Simulation summary

Crystal & Symmetry & Functional & V/N [Å³ per atom] \\
\hline
Bi1 La12 O48 Y11 & Cm, no. 8 & r2SCAN & 14.2 \\